Simulation summary

At the r2SCAN+rVV10 level, SnS2 on arsenene shows an interlayer binding energy of 11.8 meV/Å^2, a vdW gap width of 3.55 Å and an interface dipole Δ of -0.0290 eV. According to r2SCAN+rVV10, a film of rhombohedral PdCoO2 (0001) on antifluorite K2Te (111) has a minimum atom–atom distance between film and substrate of 2.65 Å and an interface dipole Δ of 3.28 eV. According to r2SCAN, Mn2FeB2 [Pmmn] has a density ρ of 6.89 g cm⁻³, an energy above the convex hull of competing phases of 35 meV/atom, an E_coh of 5.04 eV atom⁻¹ and a density of states at the Fermi energy of 0.40 per eV per atom. According to r2SCAN+rVV10 with HSE06 band edges, a cubic LiBr (110)/cubic GaP (110) junction, fit 2 has a VBM of LiBr relative to GaP of -2.41 eV and a CBM of LiBr relative to GaP of 1.51 eV.